Calculated properties

r²SCAN+rVV10 predicts that a 5-atom Sn cluster on hydroxylated α-Al2O3(0001), with 15.3 bridging OH per nm² (unreacted on the surface) (remark: this method missed its lab check; may include a change of the surface itself; the flat form isn't level) has an energy of the heaped or upright form less the flat-lying form of -0.52 eV.
r²SCAN+rVV10 gives Mn_2 cluster on monolayer WS2 (unreacted on the surface) (remark: this method missed its lab check; rests on an intact structure that is metastable against reacting with the surface; the heaped form may be barely stable, or a saddle; its magnetic state differs between methods) an energy of the heaped or upright form less the flat-lying form of 0.58 eV.
RPBE gives Co_3 cluster on the clean TiN(100) surface (unreacted on the surface) (remark: the same calculation in r2SCAN+rVV10 missed its lab check) an energy of the heaped or upright form less the flat-lying form of -0.02 eV.
r²SCAN+rVV10 gives a 3-atom Ag cluster on θ-TaN(0001), with a full layer of NH in the places of the next N (unreacted with the surface) (remark: this method missed its lab check; the program warned about an electronic state; the slab's magnetism may be an artefact; an idealized termination) an energy of the heaped or upright form less the flat-lying form of -0.78 eV.
PBEsol gives niobium cluster containing 6 atoms, supported on tungsten(110) (unreacted on the surface) (remark: the same calculation in r2SCAN+rVV10 missed its lab check) an energy of the heaped or upright form less the flat-lying form of 1.68 eV.
r²SCAN+rVV10 gives Rh_3/β-Si3N4(10-10) with surface NH2 and NH densities of 4.5 and 4.5 nm⁻², respectively (unreacted on the surface) (remark: this method missed its lab check; may include a change of the surface itself; the program warned about an electronic state; the flat form isn't level) an energy of the heaped or upright form less the flat-lying form of 0.06 eV.
HSE06+D3(BJ)//r²SCAN+rVV10 predicts that a 2-atom Cu cluster on Si(100)-(2×1), with one H on each dimer atom (unreacted with the surface) (remark: the same calculation in r2SCAN+rVV10 missed its lab check; an atom lies within the surface) has an energy of the heaped or upright form less the flat-lying form of 0.26 eV.
rev-vdW-DF2 predicts that Fe_4 cluster on monolayer MoS2 (unreacted on the surface) (remark: the same calculation in r2SCAN+rVV10 missed its lab check; the flat form isn't level) has an energy of the heaped or upright form less the flat-lying form of -0.92 eV.
r²SCAN+rVV10 predicts that a 6-atom Pt cluster on monolayer WSe2 (unreacted with the surface) (remark: this method missed its lab check) has an energy of the heaped or upright form less the flat-lying form of -1.34 eV.
rev-vdW-DF2 gives the Mo5 cluster on a (101)-oriented α-cristobalite SiO2 substrate with NH2 at an areal density of 4.9 nm⁻² (unreacted on the surface) (remark: the same calculation in r2SCAN+rVV10 missed its lab check; may include a change of the surface itself; rests on an intact structure that is metastable against reacting with the surface; the surface is metastable, as it has a lower form) an energy of the heaped or upright form less the flat-lying form of -1.50 eV.
PBEsol predicts that Zn_3 cluster on the clean AlN(10-10) surface (unreacted on the surface) (remark: the same calculation in r2SCAN+rVV10 missed its lab check; the flat form isn't level) has an energy of the heaped or upright form less the flat-lying form of 0.29 eV.
PBEsol predicts that Ni_6/1T-HfS2 (monolayer) (unreacted on the surface) (remark: the same calculation in r2SCAN+rVV10 missed its lab check; a larger cell may hold a lower, longer shape; rests on an intact structure that is metastable against reacting with the surface; the flat form isn't level) has an energy of the heaped or upright form less the flat-lying form of 1.02 eV.
RPBE predicts that a 3-atom Au cluster on Cu(100) (unreacted with the surface) (remark: the same calculation in r2SCAN+rVV10 missed its lab check) has an energy of the heaped or upright form less the flat-lying form of 0.82 eV.
rev-vdW-DF2 predicts that Ir_6 cluster on monolayer MoSe2 (unreacted on the surface) (remark: the same calculation in r2SCAN+rVV10 missed its lab check) has an energy of the heaped or upright form less the flat-lying form of -1.30 eV.
r²SCAN+rVV10 predicts that a 3-atom Mo cluster on bare GaN(10-10) (unreacted with the surface) (remark: this method missed its lab check; rests on an intact structure that is metastable against reacting with the surface) has an energy of the heaped or upright form less the flat-lying form of 1.01 eV.
rev-vdW-DF2 predicts that nickel cluster (n = 6) on a graphene support (unreacted on the surface) (remark: the same calculation in r2SCAN+rVV10 missed its lab check; the program warned about an electronic state) has an energy of the heaped or upright form less the flat-lying form of -1.35 eV.